Computed values

Task: estimate the DFT (PBE) result for pyrite-type CdSe₂ (under biaxial strain of +2% in the (001) plane, other dimensions fixed).
Answer: me* 0.44 mₑ

Task: estimate the DFT (PBE) result for Na₂PtO₂ (sodium platinum oxide) in No. 71.
Answer: me* 0.88 mₑ

Q: What does DFT (PBEsol) give for CdHgZn₂S₄ (cadmium mercury zinc sulfide) in No. 8?
A: The me* is 0.10 mₑ.

Q: What does DFT (PBE) give for a two-dimensional (2D) nanosheet of indium(I) iodide (uniaxial strain εyy = -0.5%, y in-plane and ⊥ shortest lattice vector) (remark: doubtful)?
A: The me* is 0.24 mₑ.

Task: estimate the r2SCAN meta-GGA result for Ba₂SrTi₃O₉ (barium strontium titanium oxide) in No. 123 (-3% [100] uniaxial strain).
Answer: me* 0.64 mₑ

Q: What does DFT (PBEsol) give for Ca₂MgZn₃O₆ (calcium magnesium zinc oxide) in No. 146 ((0001) plane strained biaxially by -1%)?
A: The me* is 0.25 mₑ.

Task: estimate the DFT-LDA result for arsenic triiodide in No. 148 (+2% [11̄00] uniaxial strain).
Answer: me* 0.73 mₑ

Q: What does PBE+D3(BJ) give for Sb4S3Se3 in Pm (-0.5% uniaxial strain along [010])?
A: The me* is 0.46 mₑ.

Task: estimate the DFT (PBE) result for BaHg2Si2Se7 in Pc (+1% biaxial strain in the (001) plane).
Answer: me* 0.32 mₑ

Task: estimate the PBE+D3(BJ) result for PbSi4C7 in P-6 (-1.5% uniaxial strain along [1-100]) (remark: doubtful: the gap is so narrow that the bands may be inverted).
Answer: me* 0.05 mₑ

Q: What does DFT (PBEsol) give for In₃AlO₆ (indium aluminum oxide) in No. 146 ((0001) plane strained biaxially by -1.6%)?
A: The me* is 0.21 mₑ.

Q: What does DFT (PBE) give for a two-dimensional (2D) nanosheet of AgBiCl₄ (silver bismuth chloride) (+1% uniaxial strain along the shortest lattice vector) (remark: doubtful)?
A: The me* is 0.65 mₑ.

Q: What does PBE+D3(BJ) give for BiSbSeTe₂ in No. 8 (under biaxial strain of +3% in the (001) plane, other dimensions fixed) (remark: doubtful: the gap is so narrow that the bands may be inverted)?
A: The me* is 0.32 mₑ.

Task: estimate the DFT (PBEsol) result for SnSi₄C₅ in No. 160 (under uniaxial strain of +3% in the [112̄0] direction, other dimensions fixed).
Answer: me* 0.38 mₑ

Q: What does RPBE give for magnesium metasilicate in No. 161 ((0001) plane strained biaxially by +2.4%)?
A: The me* is 0.42 mₑ.

Q: What does DFT-LDA give for a two-dimensional (2D) nanosheet of Sb₂SeTe₂ (both in-plane lattice constants changed by +1.5%)?
A: The me* is 0.10 mₑ.